Calculated properties

* amorphous In-Ga mixed oxide with a molar In-to-Ga ratio of 1:2, O atom (bonded to 3 In; 3.80 Å from the defect) at interstitial H (charge +1; as a hydroxyl; nearest metals Ga at 2.4 Å, In at 2.6 Å, In at 2.7 Å, In at 2.9 Å and Ga at 3.1 Å): r2SCAN meta-GGA (remark: such values missed their lab check; a learned potential made the glass) C_Q (e²qQ/h) of ¹⁷O 5.28 MHz, EFG asymmetry parameter η 0.29